Task: estimate the PBEsol result for in-plane diffusion of S in the Σ = 7 (321)[-111] symmetric tilt grain boundary of Cu (fcc) (remark: the same calculation in r2SCAN missed its lab check; may depend on the cell's width).
Answer: Em(S_i) along [-111], interstitial or interstitialcy 0.94 eV and Em(S_i) along [1-45], interstitial or interstitialcy 0.94 eV

Task: estimate the rev-vdW-DF2 result for S diffusion along the coincidence interface of Ir(111) with two sheets of graphene (matched at 13:16 surface cells, rotated by 13.9°, graphene strained by -0.5% and -0.5%) (remark: the same calculation in r2SCAN missed its lab check; an idealized interface).
Answer: Em(S_i) along [-101], interstitial or interstitialcy 0.83 eV and Em(S_i) along [1-21], interstitial or interstitialcy 0.83 eV